an isolated pair of neutral Tc and W atoms, lowest electronic state found, head-on collision, by centre-of-mass energy by scalar-relativistic r2SCAN (remark: not checked against measurements) => distance of closest approach (at 300 eV) 0.938 Å, distance of closest approach (at 1000 eV) 0.713 Å, distance of closest approach (at 3000 eV) 0.526 Å
neutral Mn atom interacting with a neutral Hf atom in vacuum, lowest state found, impact parameter b = 0, vs. E$_{cm}$ by scalar-relativistic LDA (remark: not checked against measurements) => distance of closest approach (at 300 eV) 0.829 Å, distance of closest approach (at 1000 eV) 0.626 Å, distance of closest approach (at 3000 eV) 0.4536 Å
neutral Mg atom interacting with a neutral Hf atom in vacuum, lowest state found, impact parameter b = 0, vs. E$_{cm}$ by scalar-relativistic MP2 (remark: not checked against measurements; lacks spin-orbit coupling, which matters here; less sure, as one determinant describes the pair poorly) => distance of closest approach (at 1 eV) 2.424 Å
neutral Sr atom interacting with a neutral Pt atom in vacuum, lowest state found, impact parameter b = 0, vs. E$_{cm}$ by scalar-relativistic PBE0 (remark: not checked against measurements; lacks spin-orbit coupling, which matters here) => distance of closest approach (at 1 eV) 1.840 Å, distance of closest approach (at 3 eV) 1.769 Å, distance of closest approach (at 10 eV) 1.622 Å, distance of closest approach (at 30 eV) 1.428 Å, distance of closest approach (at 100 eV) 1.181 Å
an isolated pair of neutral O and Y atoms, lowest electronic state found, head-on collision, by centre-of-mass energy by scalar-relativistic PBE0 (remark: not checked against measurements) => distance of closest approach (at 1000 eV) 0.430 Å, distance of closest approach (at 3000 eV) 0.2795 Å
neutral Y atom interacting with a neutral Tc atom in vacuum, lowest state found, impact parameter b = 0, vs. E$_{cm}$ by scalar-relativistic PBE0 (remark: not checked against measurements) => distance of closest approach (at 1 eV) 1.717 Å, distance of closest approach (at 3 eV) 1.653 Å, distance of closest approach (at 10 eV) 1.521 Å, distance of closest approach (at 30 eV) 1.349 Å, distance of closest approach (at 100 eV) 1.121 Å, distance of closest approach (at 300 eV) 0.903 Å
an isolated pair of neutral Na and Ar atoms, lowest electronic state found, head-on collision, by centre-of-mass energy by scalar-relativistic PBE0 (remark: not checked against measurements) => distance of closest approach (at 1000 eV) 0.3932 Å, distance of closest approach (at 3000 eV) 0.2385 Å
an isolated pair of neutral Sr and Te atoms, lowest electronic state found, head-on collision, by centre-of-mass energy by scalar-relativistic PBE0 (remark: not checked against measurements) => distance of closest approach (at 1 eV) 2.168 Å, distance of closest approach (at 3 eV) 2.070 Å, distance of closest approach (at 10 eV) 1.862 Å, distance of closest approach (at 30 eV) 1.578 Å, distance of closest approach (at 100 eV) 1.245 Å, distance of closest approach (at 300 eV) 0.955 Å